Simulation summary

Ag1 Ga1 Mg2 O4 [I4̄2m], shear strain of +1.12% between the [001] and [100] directions | r²SCAN | theoretical smallest direct gap 1.856 eV
Cr2 La2 O3 S2 [I4/mmm] | r²SCAN (remark: not the ground state) | energy of formation -2.48 eV per atom
kesterite Cu₂ZnSnS₄, uniaxial [001] strain of -4.5% | PBEsol+D3(BJ) | energy relative to the unstrained cell 5.919 meV/atom | uniaxial stress, positive in tension -2.045 GPa
Ba1 Br1 F1 [P6̄m2] | r²SCAN | lowest optical phonon at the zone centre (negative if imaginary) 86.19 cm⁻¹ | mean lattice thermal conductivity at 300 K 2.578 W/(m K) | lattice thermal conductivity across the c axis at 300 K 2.928 W/(m K) | lattice thermal conductivity along the c axis at 300 K 1.876 W/(m K) | mean lattice thermal conductivity at 300 K with a single isotope of each element 2.593 W/(m K)
Al5 B2 N5 P2 [R3m] | GGA-PBEsol | energy of formation -0.83 eV per atom
H4 Se3 Te1 Tl4 [P1] | rVV10 | bulk modulus 11 GPa
Ag8 Cr1 [I4/mmm] | MN15-L | density of states within about 0.2 eV of the Fermi level 0.260 states/eV per atom | spin polarisation near the Fermi level -8.35 % | largest spin moment on one atom 4.226 μB
As4 Ge2 Hg1 Mg1 [I4̄], uniaxial [001] strain of +2.4% | r²SCAN | volume 25.2 Å³ per atom
S1 Se7 Sn4 [R3m] | HSE06 | energy of formation -0.38 eV per atom
Al2 Ga1 P2 Sb1 [Imm2] | vdW-DF-C09 (remark: doubtful: it includes the strain energy of another functional's geometry) | energy of formation -0.34 eV per atom
B1 InP, under biaxial strain of +1% in the (110) plane, other dimensions fixed | r²SCAN | density of states within about 0.2 eV of the Fermi level 0.517 states/eV per atom | mean Fermi velocity 6.951 10⁵ m/s | energy relative to the unstrained cell 2.544 meV/atom | mean in-plane stress, positive in tension 1.906 GPa
Al1 As4 B1 In2 [Amm2], external pressure of 4 GPa | r²SCAN | lattice constant a 3.913 Å | lattice constant b 7.850 Å | lattice constant c 11.39 Å | density 5.383 g/cm³ | mean distance to the nearest neighbour 2.296 Å | shortest distance from B to its first shell of neighbours 2.117 Å
In2 S1 Sn1 [R3̄m] | r²SCAN+SOC | volume 25.3 Å³ per atom
Al7 P1 Sb6 [I4̄m2] | SevenNet-0 (machine-learned potential) | lowest optical phonon at the zone centre (negative if imaginary) 35.36 cm⁻¹
Cs1 F6 Rh1 [R3̄] | SevenNet-0 (machine-learned potential) | volume 18.8 Å³ per atom
Ge1 Hf1 Mo1 [Pnma], -0.5% isotropic strain within the (010) plane | GGA-PBEsol | density of states within about 0.4 eV of the Fermi level 0.456 states/eV per atom | energy relative to the unstrained cell 0.661 meV/atom | mean in-plane stress, positive in tension -1.302 GPa
NiAlP [F-43m] | LDA | energy of formation -0.62 eV per atom
Mg2 Se3 Sn2 Te1 [Cm], -3% isotropic strain within the (100) plane | r²SCAN | lowest optical phonon at the zone centre (negative if imaginary) 12.71 cm⁻¹
B1 Cu1 Pt2 [P3̄m1] | HSE06 | volume 13.2 Å³ per atom
Ir3Zn [Pmmm] | HISS | theoretical band gap 0.00 eV
Ag1 Al1 O2 [P6₃/mmc], -0.75% isotropic strain within the (112̄0) plane | r²SCAN | static permittivity 10.0
Ag2 Ba1 Cl6 Ge1 [R3] | r²SCAN+rVV10+SOC | theoretical smallest direct gap 3.200 eV
Ba1 F1 Ni1 P1 [P4/nmm] | WC | density of states within about 0.2 eV of the Fermi level 0.425 states/eV per atom
Se3 Sn2 Te1 [P3m1] | rVV10 | bulk modulus 31 GPa
Ag1 Co2 Hf1 [P4/mmm] | rVV10 | energy of formation -0.06 eV per atom
AcHgO6I [P312], -3% biaxial strain in the (0001) plane | r²SCAN | lowest optical phonon at the zone centre (negative if imaginary) -56.59 cm⁻¹ | mean electronic relative permittivity 3.772 | long-wavelength refractive index (mean over directions) 1.942 | birefringence (extraordinary less ordinary index) -0.094
Co1 Fe1 Ni5 Pt1 [P4/mmm] | r²SCAN | energy of formation -0.09 eV per atom
Ag1 In1 Zr2 [Cmmm] | HSE06 | density of states within about 0.2 eV of the Fermi level 0.691 states/eV per atom | mean Fermi velocity 4.883 10⁵ m/s
Br3 I1 Pt2 [P1], under biaxial strain of -3% in the (001) plane, other dimensions fixed | HSE06 | theoretical band gap 2.28 eV
tetragonal Cu₃AsS₄ | PET-OMAD-S (machine-learned potential) (remark: without LO-TO splitting) | top optical phonon 324 cm⁻¹
La1 Na2 Te4 Y1 [P2/m] | GGA-PBEsol (remark: doubtful) | static permittivity 15.7
Fe1 Pt1 Si2 [P4/mmm] | GGA-PBEsol | energy of formation -0.34 eV per atom